DFT results

Y2ScInN4 (space group Pmmm) by DFT (PBEsol) => directionally averaged hole effective mass (harmonic mean) 0.329 m_e
PbZnSe<sub>2</sub>, two-dimensional (2D) nanosheet, biaxially strained in plane by +3% by PBE0@PBE => computed band-gap energy 1.9 eV
rock-salt SiC by WC (remark: doubtful: it includes the strain energy of another functional's geometry) => relative energy vs. the P63mc polymorph 689.9 meV/atom
HfZr3O8 (space group Pm) by DFT (PBEsol) => shortest bond length from Zr to its first coordination sphere 2.050 Å, distance from zirconium to the furthest atom in its first coordination sphere 2.235 Å
ZnNi3B (space group #221) by DFT-LDA => atomic volume 10 Å3/atom
W<sub>2</sub>Mo<sub>2</sub>Ru<sub>3</sub>Rh (space group Pm, #6) by PET-OMat-S (machine-learned potential) => lowest zone-centre optic mode frequency (negative when imaginary) 78.25 cm⁻¹
Li<sub>2</sub>TlAl (space group Fm-3m, #225) by DFT (PBE) => D<sub>calc</sub> 5.575 g/cm^3, nearest-neighbor distance averaged over all atoms 2.873 Å, cell parameter a 6.636 Å, average Tl-site bond length (8 nearest neighbors) 2.873 Å
Pb<sub>2</sub>ZrNbO<sub>6</sub> (space group P4/mmm, #123) by MACE-MPA-0 (machine-learned potential) => atomic volume 14 Å3/atom